Simulation summary

r²SCAN+rVV10 shifted to the HSE06 gap gives TlHBr₂ (I4/mcm, #140) a refractive index at 589 nm (across c) of 2.25 and a refractive index at 589 nm (along c) of 2.09. r²SCAN shifted to the HSE06 gap predicts that BaCu₄Se₃ (Cmcm, #63) has a refractive index at 589 nm (along a) of 3.66, a refractive index at 589 nm (along b) of 3.35 and a refractive index at 589 nm (along c) of 3.37. r²SCAN+U shifted to the HSE06 gap gives Cs2Fe(SO4)2·2H2O (P-1) a refractive index at 589 nm (at 11° from c) of 1.59, a refractive index at 589 nm (at 51° from b) of 1.60 and a refractive index at 589 nm (at 19° from a) of 1.62. r²SCAN+rVV10 shifted to the HSE06 gap predicts that mercurous azide (P2₁/c, #14) has a refractive index at 589 nm (at 7° from a) of 2.07, a refractive index at 589 nm (nearly perpendicular to the ab plane) of 2.53 and a refractive index at 589 nm (along b) of 2.94. r²SCAN+rVV10 shifted to the HSE06 gap gives C₄H₇AsO₂S₂ (Fdd2, #43) a refractive index at 589 nm (along a) of 2.06, a refractive index at 589 nm (along b) of 2.00 and a refractive index at 589 nm (along c) of 1.93. r²SCAN+rVV10 shifted to the HSE06 gap predicts that NaBeCl₃ (P1̄, #2) has a refractive index at 589 nm (at 56° from b) of 1.62, a refractive index at 589 nm (at 11° from a) of 1.63 and a refractive index at 589 nm (at 52° from b) of 1.64. r²SCAN+U shifted to the HSE06 gap gives NaFe₃Al₆Si₆O₂₁(BO₃)₃F (R3m, #160) a refractive index at 589 nm (across c) of 1.73 and a refractive index at 589 nm (along c) of 1.65. As measured, it has a refractive index of 1.735 (buergerite (tourmaline), at 589 nm, in the basal plane) and a refractive index of 1.655 (buergerite, at 589 nm, along c). r²SCAN shifted to the HSE06 gap predicts that Cs₂CeO₃ (Cmc2₁, #36) has a refractive index at 589 nm (along a) of 1.84, a refractive index at 589 nm (along b) of 1.90 and a refractive index at 589 nm (along c) of 1.93. r²SCAN+rVV10 shifted to the HSE06 gap gives C₁₆H₆O₈Zn₂ (C2/c, #15) a refractive index at 589 nm (at 19° from c) of 1.59, a refractive index at 589 nm (at 36° from a) of 1.88 and a refractive index at 589 nm (along b) of 2.07. r²SCAN+U+rVV10 shifted to the HSE06 gap gives RbNiScCl6 (P312) a refractive index at 589 nm (across c) of 1.76 and a refractive index at 589 nm (along c) of 1.73. r²SCAN shifted to the HSE06 gap gives CuCdPdO₄ (Imma, #74) a refractive index at 589 nm (along a) of 2.67, a refractive index at 589 nm (along b) of 2.79 and a refractive index at 589 nm (along c) of 2.73. r²SCAN shifted to the HSE06 gap gives PuCuSbH (P3m1, #156) a refractive index at 589 nm (across c) of 4.05 and a refractive index at 589 nm (along c) of 3.50. r²SCAN shifted to the HSE06 gap gives Na2Mn2TiSe6 (C2/m) a refractive index at 589 nm (at 19° from a) of 2.37, a refractive index at 589 nm (at 20° from b) of 3.22 and a refractive index at 589 nm (nearly perpendicular to the ab plane) of 3.01. r²SCAN shifted to the HSE06 gap predicts that YAlCO (P6₃mc, #186) has a refractive index at 589 nm (across c) of 2.78 and a refractive index at 589 nm (along c) of 2.49. r²SCAN shifted to the HSE06 gap predicts that Ag₂BiScS₄ (P2/m, #10) has a refractive index at 589 nm (at 10° from a) of 3.38, a refractive index at 589 nm (along b) of 3.76 and a refractive index at 589 nm (at 10° from c) of 3.94. r²SCAN shifted to the HSE06 gap predicts that Al2PuCmO6 (Cm) has a refractive index at 589 nm (along b) of 2.07, a refractive index at 589 nm (at 6° from a) of 2.08 and a refractive index at 589 nm (nearly perpendicular to the ab plane) of 2.12. r²SCAN+rVV10 shifted to the HSE06 gap gives Nb₃TeCl₇ (P3̄m1, #164) a refractive index at 589 nm (across c) of 2.41 and a refractive index at 589 nm (along c) of 2.46. r²SCAN shifted to the HSE06 gap gives Sm3CoGaS7 (P63) a refractive index at 589 nm (across c) of 2.62 and a refractive index at 589 nm (along c) of 3.05. r²SCAN+U+rVV10 shifted to the HSE06 gap predicts that LiMnInBr₄ (P2₁/m, #11) has a refractive index at 589 nm (along b) of 2.02, a refractive index at 589 nm (along a) of 2.06 and a refractive index at 589 nm (perpendicular to the ab plane) of 2.11. r²SCAN+rVV10 shifted to the HSE06 gap gives RbK₄CuAs₂ (P6₃/mmc, #194) a refractive index at 589 nm (across c) of 2.72 and a refractive index at 589 nm (along c) of 3.74. r²SCAN shifted to the HSE06 gap + spin-orbit coupling predicts that Li2BiSbSe4 (P2/m) has a refractive index at 589 nm (at 4° from a) of 4.14, a refractive index at 589 nm (nearly perpendicular to the ab plane) of 4.35 and a refractive index at 589 nm (along b) of 4.46. r²SCAN shifted to the HSE06 gap gives K4NpO5 (P-1) a refractive index at 589 nm (at 34° from a) of 1.76, a refractive index at 589 nm (at 29° from c) of 1.82 and a refractive index at 589 nm (at 43° from b) of 1.82. r²SCAN+rVV10 shifted to the HSE06 gap predicts that CsGdTe₄ (P4/nbm, #125) has a refractive index at 589 nm (across c) of 4.36 and a refractive index at 589 nm (along c) of 2.57. r²SCAN+rVV10 shifted to the HSE06 gap predicts that InSiS₃ (P3̄1m, #162) has a refractive index at 589 nm (across c) of 2.79 and a refractive index at 589 nm (along c) of 2.55. r²SCAN+U shifted to the HSE06 gap predicts that V(OH)F (P2₁2₁2₁, #19) has a refractive index at 589 nm (along a) of 1.71, a refractive index at 589 nm (along b) of 1.71 and a refractive index at 589 nm (along c) of 1.73. r²SCAN+U shifted to the HSE06 gap predicts that LaFe3(BO3)4 (R32) has a refractive index at 589 nm (across c) of 2.02 and a refractive index at 589 nm (along c) of 1.93. r²SCAN+rVV10 shifted to the HSE06 gap predicts that C₁₀H₈Br₂CdN₂ (C2/c, #15) has a refractive index at 589 nm (at 25° from c) of 1.69, a refractive index at 589 nm (along b) of 1.96 and a refractive index at 589 nm (at 42° from a) of 2.15. r²SCAN shifted to the HSE06 gap predicts that KScHBP₂O₉ (P1̄, #2) has a refractive index at 589 nm (at 25° from b) of 1.60, a refractive index at 589 nm (at 37° from c) of 1.61 and a refractive index at 589 nm (at 23° from a) of 1.62. r²SCAN+U+rVV10 shifted to the HSE06 gap gives Na₂CrBr₄ (C2/m, #12) a refractive index at 589 nm (at 36° from a) of 1.72, a refractive index at 589 nm (along b) of 1.78 and a refractive index at 589 nm (at 36° from c) of 1.80. r²SCAN shifted to the HSE06 gap + spin-orbit coupling gives Ba₅Bi₃F (I4/mcm, #140) a refractive index at 589 nm (across c) of 3.32 and a refractive index at 589 nm (along c) of 3.48. r²SCAN shifted to the HSE06 gap gives CaH₂P₄O₁₂ (P2₁/c, #14) a refractive index at 589 nm (at 38° from a) of 1.52, a refractive index at 589 nm (at 35° from c) of 1.53 and a refractive index at 589 nm (along b) of 1.57. r²SCAN+rVV10 shifted to the HSE06 gap predicts that CeBiCl6 (C2/m) has a refractive index at 589 nm (along b) of 1.75, a refractive index at 589 nm (at 36° from a) of 1.81 and a refractive index at 589 nm (at 51° from c) of 1.82.